Computed values

| Crystal | Symmetry | System | Method | Remark | Result | expt. |
|---|---|---|---|---|---|---|
| orthorhombic In3Pt3BC | Amm2 | - | PET-OMat-S (machine-learned potential) | without LO-TO splitting | ω_max(Γ) 673 cm^-1 | - |
| TiSSe | - | sheet | GFN1-xTB (tight binding) | - | average two-dimensional elastic modulus E_2D 40.89 N/m | - |
| hexagonal MoTaTe4 | P-6m2 | - | r²SCAN+rVV10 | doubtful: it includes the strain energy of another functional's geometry | heat of formation -0.33 eV per atom | - |
| 4H-carborundum | P63mc | uniaxial [1-100] strain of +1.6% | PBE0@PBE | - | computed direct gap E_g,dir 5.002 eV | unstrained SiC (3C, F-43m): smallest direct gap = 6.0 eV (298 K) |